DFT results

tetragonal zirconia-structured ZrO$_2$(001) covered by Ru(0001)
functional: r2SCAN+rVV10
remark: this method failed a lab check: a work of adhesion's change between two substrates
reversible work per unit area to separate the interface into two free surfaces: 1.66 J/m2
work of adhesion (lesser of the work of separation and twice the metal surface energy): 1.66 J/m2
Young's contact angle: 119 degrees

Al(110) (Fm$\bar{3}$m)/RuB$_2$(100) (Pmmn), fit 3
functional: r2SCAN+rVV10
work per unit area to separate the interface into two free surfaces: 2.60 J/m2
shortest nearest-neighbour distance across the interface: 2.20 angstrom
work function of Al minus that of RuB$_2$: -0.950 eV

film of Bi$_2$Se$_3$(0001) (R$\bar{3}$m) on Bi$_2$Te$_2$S(0001) (R$\bar{3}$m)
functional: r2SCAN+rVV10 with HSE06 band edges
valence band discontinuity ΔE$_v$ (positive if higher in Bi$_2$Se$_3$): -0.405 eV
conduction band discontinuity ΔE$_c$ (positive if higher in Bi$_2$Se$_3$): -0.418 eV

Hf on Cd2SeTe(110)
functional: r2SCAN
energy per unit interface area: -0.0246 J/m2

SiO2 (I-43m)
functional: GW (G0W0@r2SCAN)
calculated band gap: 9.8 eV
expt.: SiO2 (amorphous, fused silica): band gap 9.0 eV (298 K)

film of HfS$_3$(001) (P2$_1$/m) on In$_2$O$_3$(110) (Ia$\bar{3}$)
functional: r2SCAN+rVV10 with HSE06 band edges
valence band discontinuity ΔE$_v$ (positive if higher in HfS$_3$): -0.223 eV
conduction band discontinuity ΔE$_c$ (positive if higher in HfS$_3$): -0.888 eV

YPO$_4$(100) covered by Rh(001)
functional: r2SCAN+rVV10
separation between the metal and substrate slabs: 2.00 angstrom

Pnma CaTiO3(010) on P63mc ZnO(11-20)
functional: r2SCAN+rVV10 with HSE06 band edges
valence band discontinuity ΔE$_v$ (positive if higher in CaTiO$_3$): -0.385 eV
conduction band discontinuity ΔE$_c$ (positive if higher in CaTiO$_3$): 1.02 eV

AlN(10$\bar{1}$0) (P6$_3$mc)/AuI(001) (P4$_2$/ncm)
functional: r2SCAN+rVV10
work per unit area to separate the interface into two free surfaces: 0.358 J/m2
shortest nearest-neighbour distance across the interface: 3.01 angstrom
interfacial dipole energy: 0.307 eV

Sc$_2$HfInB$_4$ (No. 187)
functional: r2SCAN
formation energy: -0.8 eV atom⁻¹

DyScRu$_4$Si$_2$C$_2$ (No. 38)
functional: r2SCAN
volume: 15 Å^3/atom

Nb$_8$CoSi$_3$ (No. 124)
functional: r2SCAN
volume: 16 Å^3/atom